Relaxed structures from a DFT study of B on Ga's site at the Ga core of the Lomer edge dislocation in GaAs (F-43m)

They can include metastable forms and reference structures, such as a clean host or a free molecule. Learned potentials proposed many of the starting structures, and made any amorphous part.

The defect in the dipole's cell (As280BGa279, charge -2), relaxed in r2SCAN:
560
Lattice="19.9079 -20.1493 -2.0116 19.9108 20.1493 1.9971 0 0 16.0337" pbc="T T T"
As 10.615 -5.201 -0.246
Ga 8.675 -6.609 -0.054
Ga 12.556 -6.609 -0.055
Ga 19.948 -17.999 -0.01
As 22.048 -16.569 -0.012
As 18.087 -16.488 -0.006
Ga 24.437 -12.294 -0.01
Ga 20.452 -12.242 -0.007
Ga 16.543 -12.136 -0.005
Ga 12.629 -11.98 -0.005
As 26.512 -10.9 -0.012
As 18.535 -10.754 -0.007
As 22.464 -10.809 -0.007
As 10.615 -10.673 -0.004
As 14.633 -10.672 -0.004
Ga 16.507 -6.569 -0.005
Ga 20.375 -6.471 -0.009
Ga 24.393 -6.466 -0.01
Ga 28.487 -6.396 -0.01
Ga 32.564 -6.397 -0.011
As 6.718 -5.231 -0.003
As 14.513 -5.232 -0.005
As 18.355 -5.034 -0.008
As 22.324 -5.025 -0.009
As 26.37 -4.979 -0.007
As 34.681 -4.979 -0.015
As 30.525 -4.879 -0.011
Ga 9.404 -1.291 -0.033
Ga 11.828 -1.292 -0.033
Ga 5.56 -0.825 -0.001
Ga 15.672 -0.825 -0.005
Ga 1.543 -0.737 -0.001
Ga 19.69 -0.738 -0.008
Ga 23.733 -0.695 -0.006
Ga 37.318 -0.694 -0.016
Ga 27.791 -0.626 -0.011
Ga 33.258 -0.625 -0.012
Ga 10.616 -4.024 1.904
As 19.551 -19.398 1.996
Ga 18.304 -15.079 1.999
Ga 22.261 -15.146 1.993
As 24.353 -13.753 1.99
As 20.341 -13.662 1.997
As 16.474 -13.512 1.999
Ga 18.533 -9.36 1.997
Ga 22.466 -9.363 1.997
Ga 26.506 -9.409 1.993
Ga 10.615 -9.318 1.992
Ga 14.6 -9.295 1.979
As 8.636 -7.962 1.963
As 12.594 -7.962 1.961
As 16.579 -7.933 1.999
As 20.474 -7.899 1.995
As 24.474 -7.93 1.995
As 28.507 -7.895 1.993
Ga 6.84 -3.87 1.999
Ga 14.393 -3.87 1.997
Ga 18.167 -3.622 1.998
Ga 22.139 -3.592 1.996
Ga 26.236 -3.518 1.997
Ga 34.814 -3.517 1.99
Ga 30.525 -3.373 1.993
As 8.785 -2.517 1.994
As 12.447 -2.518 1.994
As 5.119 -2.217 2.002
As 16.113 -2.217 1.998
As 20.053 -2.143 1.996
As 24.065 -2.117 1.998
As 36.985 -2.115 1.988
As 28.221 -2.011 1.993
As 32.827 -2.011 1.993
Ga 8.197 1.876 1.988
Ga 13.036 1.876 1.986
Ga 4.059 2.094 2.002
Ga 17.174 2.094 1.995
Ga 21.193 2.149 1.998
Ga 25.106 2.217 1.995
Ga 35.946 2.217 1.992
Ga 28.789 2.672 1.996
Ga 32.26 2.671 1.99
As 10.617 3.086 1.995
As 6.255 3.444 1.993
As 14.978 3.444 1.99
As 19.093 3.579 1.999
As 23.054 3.661 1.996
As 26.766 3.932 1.996
As 34.284 3.931 1.991
As 30.525 4.271 1.994
Ga 8.603 7.708 2.001
Ga 12.631 7.708 2
Ga 16.705 7.855 2
Ga 20.69 7.908 1.997
Ga 24.597 8.013 1.999
Ga 28.512 8.169 1.994
As 10.617 9.23 2
As 14.63 9.249 2.001
As 18.677 9.34 1.997
As 22.605 9.397 1.997
As 26.507 9.477 1.996
Ga 24.635 13.581 1.996
Ga 16.749 13.684 1.998
Ga 20.767 13.678 1.995
As 18.818 15.125 1.998
As 22.786 15.116 1.994
Ga 19.945 -17.996 4.001
As 22.045 -16.567 3.998
As 18.083 -16.485 4.005
Ga 24.439 -12.3 3.998
Ga 20.45 -12.242 4.001
Ga 16.532 -12.122 3.996
Ga 12.628 -11.971 4.001
As 26.512 -10.902 3.997
As 18.534 -10.752 4.001
As 22.465 -10.812 4
As 10.615 -10.66 3.999
As 14.622 -10.649 3.989
Ga 8.644 -6.662 3.997
Ga 12.587 -6.661 3.995
Ga 16.504 -6.563 4.003
Ga 20.379 -6.474 4
Ga 24.395 -6.467 3.999
Ga 28.488 -6.396 3.998
Ga 32.563 -6.397 3.997
As 10.615 -5.334 3.958
As 6.724 -5.227 4.005
As 14.507 -5.228 4.003
As 18.362 -5.037 4.002
As 22.328 -5.027 3.999
As 26.371 -4.98 4.001
As 34.679 -4.979 3.993
As 30.525 -4.879 3.997
Ga 9.4 -1.254 4.002
Ga 11.833 -1.254 4.002
Ga 5.551 -0.827 4.006
Ga 15.681 -0.827 4.003
Ga 1.535 -0.737 4.009
Ga 19.697 -0.738 4.001
Ga 23.738 -0.695 4.003
Ga 37.314 -0.694 3.993
Ga 27.794 -0.626 3.998
Ga 33.255 -0.625 3.997
As 7.753 0.515 4.004
As 13.479 0.515 4.002
As 3.679 0.694 4.008
As 17.553 0.694 4.001
As 21.591 0.75 4.004
As 25.611 0.842 3.999
As 35.441 0.843 3.997
As 29.279 1.336 4.002
As 31.77 1.336 3.995
Ga 10.617 4.617 4.002
Ga 6.411 4.893 4
Ga 14.823 4.892 3.997
Ga 18.881 5.003 4.003
Ga 22.837 5.071 4.001
Ga 26.678 5.304 4
Ga 34.372 5.303 3.995
Ga 30.526 5.571 3.998
As 8.586 6.198 4.003
As 12.648 6.198 4.002
As 16.789 6.396 4.001
As 20.8 6.488 4
As 24.665 6.637 4.003
As 28.517 6.837 3.999
As 32.534 6.837 3.998
Ga 10.617 10.737 4.005
Ga 14.636 10.739 4.005
Ga 18.676 10.787 4.001
Ga 22.608 10.79 4.001
Ga 26.542 10.854 3.979
As 16.668 12.22 4.002
As 24.562 12.217 4
As 12.635 12.253 4.005
As 20.667 12.251 4
Ga 22.976 16.528 4.001
Ga 19.003 16.558 4.003
As 21.09 18.007 4.001
As 19.551 -19.4 6.004
Ga 18.296 -15.068 6.007
Ga 22.259 -15.145 6.004
As 24.351 -13.752 6.005
As 20.34 -13.66 6.006
As 16.466 -13.497 6.006
Ga 18.535 -9.358 6.005
Ga 22.468 -9.364 6.004
Ga 26.507 -9.41 6.001
Ga 10.615 -9.325 6.009
Ga 14.617 -9.318 6.007
As 8.615 -7.997 6.01
As 12.615 -7.997 6.008
As 16.58 -7.932 6.007
As 20.478 -7.9 6.004
As 24.476 -7.931 6.003
As 28.508 -7.896 6.001
Ga 10.616 -4.033 6.009
Ga 6.839 -3.868 6.01
Ga 14.393 -3.868 6.008
Ga 18.169 -3.623 6.006
Ga 22.141 -3.593 6.004
Ga 26.237 -3.518 6.005
Ga 34.813 -3.517 5.998
Ga 30.525 -3.374 6.001
As 8.788 -2.521 6.009
As 12.443 -2.522 6.009
As 5.117 -2.217 6.011
As 16.115 -2.217 6.007
As 20.055 -2.144 6.005
As 24.067 -2.118 6.007
As 36.984 -2.116 5.997
As 28.222 -2.012 6.002
As 32.827 -2.012 6.001
Ga 8.187 1.898 6.01
Ga 13.047 1.898 6.008
Ga 4.054 2.095 6.012
Ga 17.179 2.096 6.006
Ga 21.196 2.152 6.009
Ga 25.108 2.219 6.004
Ga 35.943 2.219 6.001
Ga 28.79 2.674 6.006
Ga 32.26 2.674 6
As 10.617 3.092 6.009
As 6.245 3.456 6.01
As 14.988 3.456 6.007
As 19.097 3.581 6.008
As 23.057 3.664 6.007
As 26.767 3.935 6.006
As 34.282 3.934 6.001
As 30.525 4.274 6.004
Ga 8.603 7.704 6.009
Ga 12.632 7.704 6.009
Ga 16.703 7.849 6.008
Ga 20.691 7.908 6.005
Ga 24.609 8.028 5.999
Ga 28.513 8.178 5.999
As 10.617 9.227 6.009
As 14.63 9.247 6.009
As 18.676 9.337 6.005
As 22.607 9.398 6.005
As 26.518 9.5 5.99
Ga 24.638 13.587 6.003
Ga 16.747 13.683 6.007
Ga 20.763 13.676 6.005
As 18.814 15.123 6.006
As 22.78 15.113 6.004
Ga 19.947 -17.998 8.007
As 22.048 -16.569 8.007
As 18.085 -16.486 8.008
Ga 24.435 -12.293 8.006
Ga 20.449 -12.24 8.01
Ga 16.531 -12.121 8.016
Ga 12.628 -11.971 8.015
As 26.511 -10.9 8.005
As 18.533 -10.751 8.009
As 22.462 -10.809 8.01
As 10.615 -10.66 8.019
As 14.622 -10.648 8.025
Ga 8.643 -6.662 8.022
Ga 12.587 -6.661 8.021
Ga 16.504 -6.563 8.011
Ga 20.379 -6.474 8.009
Ga 24.395 -6.467 8.007
Ga 28.488 -6.397 8.006
Ga 32.563 -6.397 8.005
As 6.724 -5.227 8.015
As 14.507 -5.227 8.013
As 18.362 -5.037 8.01
As 22.328 -5.027 8.008
As 26.371 -4.98 8.009
As 34.679 -4.98 8.002
As 30.525 -4.879 8.006
Ga 9.4 -1.253 8.015
Ga 11.833 -1.254 8.016
Ga 5.551 -0.827 8.015
Ga 15.681 -0.827 8.012
Ga 1.536 -0.738 8.017
Ga 19.697 -0.739 8.009
Ga 23.738 -0.696 8.011
Ga 37.314 -0.694 8.001
Ga 27.794 -0.627 8.006
Ga 33.255 -0.626 8.006
As 7.753 0.515 8.015
As 13.479 0.515 8.014
As 3.679 0.693 8.017
As 17.553 0.693 8.01
As 21.59 0.748 8.011
As 25.611 0.841 8.007
As 35.441 0.842 8.005
As 29.279 1.335 8.009
As 31.769 1.335 8.003
Ga 10.617 4.617 8.015
Ga 6.41 4.893 8.02
Ga 14.823 4.893 8.017
Ga 18.883 5.003 8.013
Ga 22.844 5.081 8.009
Ga 26.68 5.31 8.009
Ga 34.37 5.31 8.004
Ga 30.526 5.578 8.006
As 8.585 6.198 8.015
As 12.648 6.199 8.014
As 16.79 6.396 8.016
As 20.801 6.489 8.009
As 24.673 6.653 8.009
As 28.517 6.846 8.007
As 32.533 6.847 8.005
Ga 10.617 10.737 8.012
Ga 14.636 10.739 8.013
Ga 18.674 10.785 8.009
Ga 22.606 10.793 8.009
Ga 26.524 10.831 8.007
As 16.666 12.219 8.011
As 20.663 12.25 8.009
As 24.561 12.218 8.008
As 12.635 12.253 8.013
Ga 22.973 16.526 8.009
Ga 19.002 16.557 8.011
As 21.088 18.005 8.01
As 10.615 -5.335 8.06
As 19.555 -19.4 10.012
Ga 18.303 -15.078 10.013
Ga 22.26 -15.144 10.011
As 20.34 -13.661 10.014
As 24.349 -13.747 10.01
As 16.474 -13.512 10.012
Ga 18.533 -9.36 10.014
Ga 22.465 -9.361 10.014
Ga 26.506 -9.408 10.01
Ga 10.615 -9.318 10.025
Ga 14.599 -9.295 10.036
As 16.579 -7.933 10.015
As 20.473 -7.898 10.015
As 24.474 -7.929 10.012
As 28.507 -7.895 10.01
Ga 6.84 -3.87 10.021
Ga 14.393 -3.87 10.019
Ga 18.167 -3.623 10.014
Ga 22.139 -3.592 10.012
Ga 26.236 -3.518 10.013
Ga 34.814 -3.517 10.006
Ga 30.525 -3.374 10.01
As 8.785 -2.517 10.023
As 12.447 -2.519 10.023
As 5.119 -2.217 10.02
As 16.113 -2.217 10.016
As 20.053 -2.144 10.014
As 24.065 -2.118 10.015
As 36.985 -2.116 10.005
As 28.222 -2.012 10.011
As 32.827 -2.012 10.01
Ga 8.197 1.876 10.032
Ga 13.036 1.876 10.03
Ga 4.058 2.094 10.022
Ga 17.175 2.094 10.016
Ga 21.194 2.151 10.014
Ga 25.107 2.219 10.011
Ga 35.945 2.219 10.008
Ga 28.789 2.674 10.013
Ga 32.26 2.673 10.006
As 10.617 3.086 10.022
As 6.254 3.444 10.027
As 14.979 3.444 10.024
As 19.094 3.58 10.017
As 23.056 3.663 10.01
As 26.767 3.934 10.011
As 34.283 3.933 10.006
As 30.525 4.274 10.008
Ga 8.603 7.708 10.018
Ga 12.632 7.708 10.017
Ga 16.707 7.855 10.017
Ga 20.692 7.909 10.013
Ga 24.609 8.029 10.019
Ga 28.513 8.178 10.014
As 10.617 9.23 10.017
As 14.631 9.249 10.018
As 18.679 9.341 10.014
As 22.608 9.399 10.013
As 26.519 9.501 10.025
Ga 24.638 13.587 10.012
Ga 16.747 13.683 10.015
Ga 20.763 13.675 10.014
As 18.814 15.123 10.015
As 22.78 15.112 10.013
As 8.636 -7.962 10.057
As 12.594 -7.961 10.055
Ga 10.616 -4.024 10.113
Ga 19.948 -17.998 12.016
As 22.047 -16.567 12.015
As 18.086 -16.487 12.018
Ga 24.437 -12.293 12.015
Ga 20.452 -12.241 12.018
Ga 16.544 -12.136 12.016
Ga 12.629 -11.98 12.021
As 26.512 -10.899 12.014
As 18.535 -10.753 12.017
As 22.464 -10.809 12.018
As 10.615 -10.673 12.021
As 14.633 -10.672 12.018
Ga 16.507 -6.569 12.019
Ga 20.375 -6.471 12.02
Ga 24.393 -6.466 12.016
Ga 28.487 -6.396 12.015
Ga 32.564 -6.396 12.014
As 6.718 -5.231 12.023
As 14.513 -5.232 12.021
As 18.355 -5.034 12.021
As 22.324 -5.025 12.017
As 26.369 -4.979 12.018
As 34.681 -4.979 12.011
As 30.525 -4.879 12.014
Ga 5.56 -0.825 12.022
Ga 15.672 -0.825 12.019
Ga 1.542 -0.737 12.025
Ga 19.691 -0.737 12.017
Ga 23.734 -0.695 12.019
Ga 37.318 -0.693 12.009
Ga 27.791 -0.626 12.014
Ga 33.258 -0.625 12.014
As 7.767 0.489 12.046
As 13.465 0.488 12.044
As 3.684 0.691 12.027
As 17.548 0.692 12.02
As 21.586 0.748 12.02
As 25.608 0.841 12.015
As 35.444 0.842 12.012
As 29.279 1.335 12.016
As 31.77 1.335 12.01
Ga 10.617 4.622 12.021
Ga 6.407 4.901 12.023
Ga 14.826 4.901 12.019
Ga 18.882 5.004 12.02
Ga 22.837 5.071 12.015
Ga 26.678 5.304 12.016
Ga 34.372 5.304 12.011
Ga 30.526 5.571 12.013
As 8.585 6.202 12.022
As 12.649 6.202 12.021
As 16.793 6.401 12.021
As 20.801 6.489 12.017
As 24.666 6.638 12.015
As 28.517 6.837 12.014
As 32.534 6.837 12.012
Ga 10.617 10.739 12.022
Ga 14.637 10.741 12.022
Ga 18.676 10.788 12.019
Ga 22.608 10.791 12.018
Ga 26.542 10.854 12.036
As 16.668 12.22 12.02
As 24.563 12.217 12.016
As 12.635 12.254 12.021
As 20.668 12.252 12.02
Ga 22.976 16.527 12.017
Ga 19.003 16.558 12.019
As 21.09 18.006 12.019
Ga 8.675 -6.609 12.074
Ga 12.556 -6.608 12.072
Ga 9.404 -1.292 12.051
Ga 11.828 -1.292 12.051
As 10.615 -5.2 12.263
As 19.556 -19.401 14.019
Ga 18.303 -15.078 14.023
Ga 22.26 -15.144 14.019
As 20.341 -13.661 14.022
As 24.349 -13.747 14.019
As 16.474 -13.512 14.022
Ga 18.538 -9.361 14.022
Ga 22.468 -9.362 14.022
Ga 26.507 -9.408 14.018
Ga 10.615 -9.331 14.026
Ga 14.628 -9.332 14.024
As 8.605 -8.018 14.026
As 12.625 -8.017 14.025
As 16.583 -7.936 14.024
As 20.477 -7.899 14.022
As 24.475 -7.93 14.02
As 28.507 -7.894 14.019
B 10.616 -4.015 14.026
Ga 6.911 -3.884 14.027
Ga 14.321 -3.884 14.025
Ga 18.118 -3.62 14.023
Ga 22.119 -3.591 14.02
Ga 26.228 -3.518 14.022
Ga 34.821 -3.516 14.015
Ga 30.525 -3.373 14.018
As 8.992 -2.724 14.026
As 12.239 -2.725 14.026
As 5.193 -2.221 14.027
As 16.038 -2.221 14.024
As 20.018 -2.147 14.021
As 24.051 -2.118 14.023
As 37 -2.117 14.013
As 28.216 -2.012 14.018
As 32.833 -2.012 14.018
Ga 8.187 1.903 14.026
Ga 13.047 1.903 14.024
Ga 4.057 2.097 14.029
Ga 17.177 2.097 14.022
Ga 21.194 2.15 14.023
Ga 25.106 2.218 14.02
Ga 35.946 2.218 14.016
Ga 28.789 2.672 14.021
Ga 32.26 2.671 14.015
As 10.617 3.096 14.026
As 6.245 3.459 14.027
As 14.988 3.459 14.024
As 19.095 3.581 14.025
As 23.055 3.662 14.02
As 26.767 3.932 14.02
As 34.283 3.931 14.015
As 30.525 4.271 14.018
Ga 8.603 7.708 14.026
Ga 12.631 7.709 14.025
Ga 16.705 7.855 14.025
Ga 20.69 7.908 14.021
Ga 24.597 8.013 14.019
Ga 28.512 8.169 14.02
As 10.617 9.231 14.026
As 14.63 9.25 14.026
As 18.677 9.34 14.022
As 22.605 9.397 14.021
As 26.507 9.477 14.019
Ga 24.636 13.581 14.02
Ga 16.75 13.684 14.025
Ga 20.767 13.679 14.024
As 18.818 15.125 14.024
As 22.787 15.115 14.023
As 7.767 0.489 16.007
As 13.465 0.489 16.005
As 3.685 0.691 16.031
As 17.548 0.691 16.024
As 21.586 0.747 16.027
As 25.608 0.841 16.024
As 35.444 0.841 16.021
As 29.279 1.334 16.026
As 31.77 1.334 16.019
Ga 10.617 4.622 16.03
Ga 6.408 4.901 16.032
Ga 14.826 4.901 16.029
Ga 18.882 5.004 16.029
Ga 22.837 5.071 16.025
Ga 26.677 5.303 16.025
Ga 34.373 5.302 16.02
Ga 30.526 5.57 16.023
As 8.585 6.202 16.03
As 12.649 6.202 16.029
As 16.792 6.401 16.03
As 20.8 6.489 16.026
As 24.665 6.638 16.026
As 28.516 6.835 16.023
As 32.535 6.835 16.022
Ga 10.617 10.739 16.03
Ga 14.636 10.741 16.031
Ga 18.674 10.787 16.027
Ga 22.604 10.789 16.026
Ga 26.513 10.817 16.024
As 16.667 12.22 16.028
As 24.558 12.214 16.025
As 12.635 12.254 16.03
As 20.664 12.25 16.027
Ga 23.024 16.529 16.025
Ga 19.023 16.559 16.028
As 21.124 18.002 16.026
